Computed values

Within HSE06 on r²SCAN geometries, Zn substituting for Ga at the Ga-core Lomer edge dislocation in GaP (space group F$\bar{4}$3m) (Burgers vector 1/2⟨110⟩, line along ⟨110⟩, glide plane (001), core structure: 5/7 ring, one defect per 15.4 Å of line) (remark: the same calculation in r2SCAN missed its lab check in Si; may be much too strong, as the cell's other dislocations add to the shear; includes the potential of a charged line, which depends on the cell; the crystal between the cell's cores is strongly sheared) is found to have a segregation energy to the dislocation for charge state -1, sign chosen so that positive means attraction of 0.07 eV.

Within r²SCAN+rVV10, the band of the antisymmetric N-C stretch of CH3 bonded to N (the highest in wavenumber of 3 such; one mode per cell) at the reacting site after the step Ti(NMe2)4 → Ti(NMe2)3* + NMe2* on adsorbate-free Ir(111) (computational cell 1.0 nm² in area) (remark: not checked against measurements; the product may have lower forms) is found to have an I$_{IR}$ per cell (E ⊥ surface) of 1.9 km/mol.

Within ωB97X-D3(BJ), the ligand-exchange pathway from Pt(CH$_{3}$)F$_{5}$ + Al(CH$_{3}$)$_{3}$ to Pt(CH$_{3}$)$_{2}$F$_{4}$ + Al(CH$_{3}$)$_{2}$F in the gas phase (remark: a species has a lower, rearranged form; a species is a high-lying triplet, not what would really form) is found to have a ΔS‡(298 K, 1 bar) from separated reactants on the triplet surface of -138.3 J/(mol K) and a ΔZPVE from separated reactants to the transition state on the triplet PES of -1.0 kJ mol⁻¹.

atomic fluorine incorporated interstitially just below the Si-terminated (10$\bar{1}$2) facet of TaSi$_{2}$ (F coverage 9.8 atoms/nm² (10 per cell), most weakly bound atom at its most stable site 2.15–4.3 Å below the surface, the rest staying adsorbed) was studied in rev-vdW-DF2 (remark: this method missed its lab check on pure metals; the layer reconstructs the surface, and other reconstructions may be lower; metastable, as a structure with a displaced host atom lies lower; reference state: metastable, as a structure with a displaced host atom lies lower), where its relative energy vs. surface F equals 3.23 eV.

B on N's site next to N on B's site in h-BN (space group P63/mmc) (at the measured lattice, charge +1, spin 1/2, about Cs symmetry, nucleus: B with 2 N at 1.38 to 1.41 Å and 1 B at 1.69 Å, 2.41 Å from the atom with the most spin) was studied in HSE06, where its ¹¹B quadrupolar coupling constant C$_{Q}$ equals 4.30 MHz, its nuclear quadrupole coupling asymmetry η equals 0.39, its Voronoi spin population of the atom equals 0.024 electrons, its spin-up minus spin-down s occupation in the atom's PAW sphere equals -0.001 electrons and its integrated p spin density inside the atomic PAW sphere equals 0.005 electrons.

A gain peak (mostly the bend of OH bonded to Al and In) in the infrared difference spectrum (after less before, reacting groups only, field normal to the surface, 20 cm-1 line width) of the step O-AlCl2* + H2O → O-AlCl(OH)* + HCl (earlier: AlCl3 monomer binds at O-H and loses Cl as HCl) on a-InGaZnO$_{4}$ terminated by OH at an areal density of 6.9 nm⁻² (computational cell 1.2 nm² in area) was studied in r²SCAN+rVV10 (remark: such values missed their lab check in r2SCAN+rVV10; one small patch, and a learned potential made the glass; noisy force constants; the product may have lower forms), where its ω$_{harm}$ equals 1140 cm⁻¹.

Within r2SCAN, Al on Zr's site next to Hf on Zr's site in monoclinic ZrO2 (space group P21/c) (charge -1, atom: O with 1 Al at 1.86 Å, 1 Zr at 2.03 Å and 1 Hf at 2.14 Å, 1.9 Å from the defect) is found to have a QTAIM atomic charge of O in the ground state of -1.39 e and an O Bader charge variation ΔQ with respect to the perfect lattice of -0.09 e.

Within PBEsol ΔSCF on r²SCAN geometries, a Si-on-Hf antisite defect paired with an Y atom occupying a Hf lattice site in hafnon (HfSiO$_{4}$) (charge -1, atom: Y with 8 O at 2.17 to 2.49 Å, part of the defect) (remark: such values missed their lab check, which had only other elements) is found to have an Y 3d core-level binding energy shift relative to substitutional Y on the Hf site in charge state -1 of 0.12 eV.

the bond-breaking step CH$_{3}$CH$_{2}$OH* → CH$_{3}$CH$_{2}$O* + H* on fluorine-precovered ruthenium (0001), 11.8 F nm⁻² (slab area 1.02 × 10⁻¹⁴ cm² per cell) was studied in harmonic transition-state theory on r²SCAN+rVV10//rev-vdW-DF2 (remark: the same calculation in rev-vdW-DF2 missed its lab check on clean surfaces' barriers), where its log10 k$_{f}$(200 °C) in s⁻¹ equals -7.8, its log10 k$_{f}$(300 °C) in s⁻¹ equals -4.1, its log10 k$_{f}$(400 °C) in s⁻¹ equals -1.5, its lg(k$_{rev}$/s⁻¹) at 300 °C, site-normalised, unit coverages equals 3.8 and its log10 of the reactive uptake coefficient at 300 °C, excluding site blocking by the layer equals -7.6.

An O atom (in C4H9O2Sb; bonded to C and Sb; accepting an H bond from O; one of 2 alike) of the adsorbed product of the step O-Sb(OEt)2* + H → O-Sb(OEt)(OCHMe)* + H2 (earlier: Sb(OEt)3 binds at O-H and loses OEt as EtOH) on α-cristobalite SiO$_{2}$ (101) with silanol number α$_{OH}$ = 4.9 nm⁻² (single silanols) (at a coverage of 0.61/nm²) was studied in r²SCAN ΔSCF on r²SCAN+rVV10 geometries (remark: its lab check passed, but had no case like this; the product may have lower forms), where its initial-state O 1s chemical shift referenced to the substrate signal equals -0.05 eV.

An In atom (with a share of the trapped electrons; neighbours O at 2.22, 2.26, 2.32 and 2.35 Å; nearest metal Zn at 2.97 Å; 1.72 Å from the defect) at an O vacancy (charge 0; the missing O was bonded to 3 In and 1 Zn; nearest metals In at 1.7 Å, Zn at 1.8 Å, In at 2.1 Å, In at 2.6 Å and Zn at 3.5 Å) in non-crystalline In–Ga–Zn oxide with [In]:[Ga]:[Zn] = 2:1:2 was studied in LAK on r²SCAN geometries (remark: such values missed their lab check, which had only other elements; a learned potential made the glass), where its ¹¹⁵In C_Q equals -192 MHz and its asymmetry parameter of the nuclear quadrupole interaction equals 0.60.

Within r2SCAN, an In atom (bonded to 6 O; 3.34 Å from the defect) at an O vacancy with one H 2.3 Å away (charge -1; as H on metal; the missing O was bonded to 3 In and 1 Ga; the metals nearest to the vacant site are Ga at 1.8 Å, In at 2.1 Å, In at 2.3 Å, In at 2.7 Å and Zn at 3.0 Å) in non-crystalline In–Ga–Zn oxide with [In]:[Ga]:[Zn] = 3:1:2 (remark: such values missed their lab check, which had only other elements; a learned potential made the glass; the structure isn't a minimum in HSE06; it may ionize in a larger cell; metals trap two of the electrons, and in HSE06 such forms are almost never as stable as charge +1) is found to have a ¹¹⁵In C_Q of -310 MHz and an asymmetry parameter of the nuclear quadrupole interaction of 0.25.

PF$_{3}$* → PF$_{2}$* + F* on Al/Ru-terminated RuAl(110) was studied in RPBE//rev-vdW-DF2, where its activation barrier relative to the adsorbed reactant equals 0.76 eV and its E$_{TS}$ relative to the gas-phase reactant equals -0.74 eV.

diffusion of the interstitial Cl along the Σ7 (21-30) twin boundary in WC-type TaN was studied in PBEsol (remark: not checked against measurements; a path might leave an antisite behind), where its migration energy along [4$\bar{5}$10] equals 6.43 eV.

Within PBEsol on HSE06 geometries, an Ag atom occupying an Al lattice site in alpha-Al$_{2}$O$_{3}$ (space group R$\bar{3}$c) (charge -1, spin 1/2, about C1 symmetry, nucleus: Ag with 6 O at 2.02 to 2.31 Å, part of the defect and with the most spin) is found to have a Voronoi spin population of the atom of 0.460 electrons.

Within rev-vdW-DF2//r²SCAN+rVV10, the reaction SnH4(g) → SnH3* + H* (dissociative adsorption) at the two atoms of one dimer (bare Si and bare Si) on unpassivated, adsorbate-free Si(001) surface, 2×1 (slab model with a 2.36 nm² lateral cell) (remark: r2SCAN+rVV10 missed its lab check on barriers; a barrierless path may exist) is found to have an activation energy from the adsorbed state of 0.10 eV and an overall activation energy, largest rise from any state to a later one of 0.10 eV.